wurtzite GaN in P63mc, P–vacancy complex (PN–VN), C1-symmetric defect with net charge +1 | r2SCAN | mean P–Ga distance (defect P to 4 Ga neighbours): 2.215 Å | total spin magnetic moment: 0 μ_B